[DFT (PBEsol)] Al2CO [R3m], (11-20) surface, 8.1 Å film: average distance from each atom to its closest neighbor = 1.873 angstrom, film thickness measured between the outermost atomic centers = 6.833 angstrom, separation of the closest pair of atoms = 1.804 angstrom